First-principles data

Crystal, System, Functional, Re-F distance at the transition state (a bond that the reaction forms) [Å], Re-F distance at the transition state (a bond that the reaction breaks) [Å], Lower bound on the transition state's imaginary frequency [cm-1]
Re(0001) with 8.6 F per nm² on its terrace, "etch step *ReF3 + *F → ReF4(g) (the Re is an adatom, and takes F from the terrace), 1.05 nm² cell", r2SCAN+rVV10, 2.28, 2.91, 146